Computed values

| formula | theory | remark | activation barrier from the adsorbed reactant [eV] | energy of the transition state relative to the gas-phase reactant [eV] |
|---|---|---|---|---|
| H loss from adsorbed NHNH to give NHN* and H* on β-Mo2N(001) with Mo/N termination | optB88-vdW//rev-vdW-DF2 | the same calculation in rev-vdW-DF2 missed its lab check | 1.12 | -2.46 |